Calculations on an ordered alloy formed by replacing 1 out of every 8 Si atoms with B in Si (Fd$\bar{3}$m) (charge-neutral Si$_7$B cell with P$\bar{4}$3m symmetry, under [111] uniaxial tensile stress, remaining stresses zero) with r2SCAN (remark: not checked against measurements; earlier instabilities weren't tested) yield an ideal strength in tension (first peak of the true stress vs. strain curve) of 23.4 GPa, a nominal tensile strain at the stress maximum of 18.8 % and a change in ideal tensile strength relative to the pure host of 9.5 %.